- PdNi2Ge4 (R-3m), Cu substituting for Ni, 1 in 8: DFT-r2SCAN DOS within ~0.4 eV of E<sub>F</sub> 0.338 states/eV per atom
- D022 NbPd3 (I4/mmm), Sn substituting for Pd (site 1 of 2), 1 in 27: HISS DOS within ~0.4 eV of E<sub>F</sub> 0.349 states/eV per atom
- orthorhombic C4 N1 Ti1 Zr4 (Imm2, no. 44): DFT-PBEsol DOS within ~0.4 eV of E<sub>F</sub> 0.189 states/eV per atom, mixing enthalpy with respect to Immm Ti<sub>5</sub>C<sub>4</sub>N and Immm Zr<sub>5</sub>C<sub>4</sub>N 35.53 meV/atom
- A15 Nb<sub>3</sub>Si (Pm-3n, no. 223), Ni<sub>Nb</sub>, 1 in 24: DFT-PBEsol DOS within ~0.4 eV of E<sub>F</sub> 0.889 states/eV per atom
- Fe7Co (P-6m2), (11-20) surface, 3.6 Å film: EAM (force field) surface energy σ 1.70 J/m^2
- cubic Ba1 S3 Sn1 (Pm-3m, no. 221): DFT-r2SCAN mean atomic volume 25.7 Å3/atom
- Mg13Ag2 (P-1), In substituting for Ag, 1 in 6: DFT-r2SCAN substitutional energy 0.16 eV
- monoclinic Br1 Cl1 I1 Pt1 (C2, no. 5): mBEEF (remark: doubtful: it includes the strain energy of another functional's geometry) mixing enthalpy with respect to C2/c PtI<sub>2</sub>Br and C2/c PtBrCl<sub>2</sub> -19.11 meV/atom